formula  symmetry  case  method  remark  result
atomic P on the Si-terminated IrSi(011) surface  -  axes b < a < c, 1.3 P atoms/nm², most stable site  RPBE on rescaled rev-vdW-DF2 geometries  the same calculation in rev-vdW-DF2 missed its lab check on pure metals  adsorption energy (P taken from gaseous PH3 minus 3/2 H2, negative if exothermic) -0.47 eV
a-In–Ga–Zn–O with cation ratio In:Ga:Zn = 1:4:1  -  O atom (neighbours Ga at 1.80 Å (which has 4 O), Ga at 2.03 Å (3 O), In at 2.11 Å (5 O); 3.17 Å from the defect) at an O vacancy (charge 0; the missing O was bonded to 1 In and 3 Ga; nearest metals Ga at 1.5 Å, Ga at 2.0 Å, Ga at 2.4 Å, In at 2.5 Å and Ga at 3.2 Å)  DFT (r2SCAN)  such values missed their lab check; a learned potential made the glass  quadrupole coupling C_Q of ¹⁷O 5.45 MHz; field-gradient asymmetry η 0.24
InGaZnO4 (R3m) with As on 11.1% of the In sites (1.4×10²¹ cm⁻³)  -  crystal with Ga and Zn in separate layers, periodic array of neutral dopants, at the undoped r2SCAN lattice, site symmetry m  DFT (r2SCAN)  not checked against measurements; another form is close in energy, and other methods may prefer it  mean linear lattice strain if the cell were freed 0.062 %; lattice strain along c if the cell were freed 0.073 %; lattice strain perpendicular to c if the cell were freed 0.056 %; linear lattice strain per dopant density 0.45 Å³; calculated change in the band gap from the dopants' lattice strain alone -0.007 eV
amorphous phase of Al3O3N  -  one N2 molecule, site of lowest insertion energy in one supercell, nearest atom of the unperturbed glass 2.15 Å from its center, tightest contact N–Al 2.36 Å  r²SCAN on r²SCAN+rVV10 geometries  not checked against measurements; a learned potential made the glass; for the intact gas, which may also react with the glass  solution energy (from the free gas, negative if bound) 2.44 eV
tin on the zinc site near the interface of a-Al2O3 on a-InGaZn4O7  -  2.7 Å from interface 2 in a-InGaZn4O7, coordinated by 4 O  hybrid DFT (HSE06)  one site in one model; a metastable level; the glass itself may hold the carrier; not converged with the cell's size; this method missed its lab check  transition level above valence band of amorphous InGaZn4O7 (+1/0) 1.52 eV; transition level below conduction band of amorphous InGaZn4O7 (+1/0) 0.95 eV; transition level above valence band of amorphous Al2O3 (+1/0) 1.70 eV; transition level below conduction band of amorphous Al2O3 (+1/0) 3.74 eV
amorphous indium-gallium oxide (1:2 In:Ga)  -  O atom (neighbours In at 2.11 Å (which has 5 O), Ga at 2.14 Å (5 O), In at 2.18 Å (6 O), In at 2.19 Å (5 O)), quenched sample no. 5, free of defects, convolved with a 1 eV broadening function, energies calibrated on the observed peak of ZnO  r²SCAN with a full core hole  such values missed their lab check; a learned potential made the glass  onset of the O K-edge absorption (where the cross-section reaches 0.25 Mb) 531.89 eV; centroid of the O K-edge absorption (over 528 to 548 eV) 538.29 eV; peak energy of the O K-edge absorption (1st of 4 peaks) 533.2 eV; peak energy of the O K-edge absorption (2nd of 4 peaks) 537.1 eV; peak energy of the O K-edge absorption (3rd of 4 peaks) 539.2 eV; peak energy of the O K-edge absorption (4th of 4 peaks) 545.7 eV
clean Ru(0001)  -  band of the bend of CH bonded to two C and Ru (mixed with the C-C stretch of CH bonded to two C and Ru; C-C stretch of CH bonded to two C; the 4th highest in wavenumber of 6 such; 2 modes per cell) at the reacting site before the step C5H5* + H* → CpH (earlier: CpH dissociates at a bond to H), supercell cross-section 1.0 nm²  rev-vdW-DF2  not checked against measurements  infrared intensity (per cell, field normal to the surface) 0.0 km/mol
CoSi2  Fm-3m  Ca substituting for Si  RPBE on r²SCAN geometries  not checked against measurements  solution energy (against bulk Ca and bulk Si) 2.84 eV
amorphous InGaZnO4 surface model (OH coverage = 6.9 nm⁻²)  -  band of the O-H stretch of OH bonded to Ga (one mode per cell) at the reacting site after the step O-MoO2Cl* + H2O → O-MoO2(OH)* + HCl (earlier: MoO2Cl2 binds at O-H and loses Cl as HCl), supercell cross-section 1.2 nm²  DFT-PBEsol  not checked against measurements; one small patch, and a learned potential made the glass; the product may have lower forms; rough, from few k-points  infrared intensity (per cell, summed over both in-plane directions) 53 km/mol
bixbyite In2O3  -  Mg substituting for In, 6-coordinate In site, mean In–O bond length 2.19 Å, spin-only moments 2 μB (charge +1) and 1 μB (charge 0)  DFT (r2SCAN)  the same atoms are lower as another defect; one charge would lose its carrier to a band; the host also self-traps holes; from an extrapolated curve; such barriers missed their lab check, and real ones can be far lower  classical capture barrier from the configuration-coordinate curves (hole capture at charge 0) 0.10 eV; Marcus capture barrier (hole capture at charge 0) 0.10 eV
Si(110), with one H on each top Si atom  -  etch step I2(g) → I (on a further Si) + I (on a further Si), with the surface's Si-Si parted, and Si-H formed (the first reaction of I2 near the Si-Si back bond of (*Si)(*SiH)2SiI), 1.25 nm² cell  HSE06-D3(BJ)//r²SCAN+rVV10  not checked against measurements  adsorption energy before reaction (negative if bound) -0.55 eV; reaction energy (from the separated reactants to the product) 0.63 eV
vapor-phase reaction between the acetylacetonato complex Rh(acac) and H2S yielding RhH(acac)(SH)  -  acac: acetylacetonate  ωB97M-V//ωB97X-D3(BJ)  this method missed its lab check on activation energies; a ground state's spin is unsure; part of the path wasn't followed, so the barrier may be higher  transition-state enthalpy at 298 K (relative to the separated reactants, triplet path) -58.9 kJ/mol
cubic Sc2O3  Ia-3  Al_i migration, path: the lowest for long-range travel, charge +3  DFT (r2SCAN)  a rival form or path lies close; not checked against measurements  lowest principal value of the saddle's elastic dipole less the ground state's orientation average (positive if it expands the crystal) -10.8 eV; middle principal value of the saddle's elastic dipole less the ground state's orientation average (positive if it expands the crystal) 0.1 eV; highest principal value of the saddle's elastic dipole less the ground state's orientation average (positive if it expands the crystal) 3.1 eV
TS of W–O bond cleavage by OH⁻ in water, for the WO2(OH)–OWO2OH cluster model of WO3  -  3 further explicit waters, etchant at 1 mol/L, hydrolysis; at this point: W-O breaks  B3LYP-D4/C-PCM  the vibrations don't confirm a saddle  magnitude of the imaginary frequency 30 cm-1
clean α-Al2O3(1-102)  -  surface Al atom (bonded to 5 O, and to O of the adsorbate; 0.2 Å below the adsorbate-free surface's top heavy atom; Al-O 1.80 to 2.09 Å, Al-adsorbate O 1.85 Å) beside reacted acetylacetone (enol) (split into C5H7O2 (on Al) and H (on O)), surface coverage 0.82 nm⁻²  HSE06 ΔSCF on r²SCAN+rVV10 geometries  its calibration, in a metal, may not carry over; other products may be lower  core-level Al 2p3/2 binding energy (from the vacuum level of the adsorbate-free surface, calibrated to one measured line) 78.99 eV
prereaction complex for the insertion InF3(g) + SiF2(g) → In(SiF3)F2(g)  -  multiplicity: singlet  r²SCAN-D4//ωB97X-D3(BJ)  not checked against measurements  enthalpy at 298 K relative to the separated reactants -121.0 kJ/mol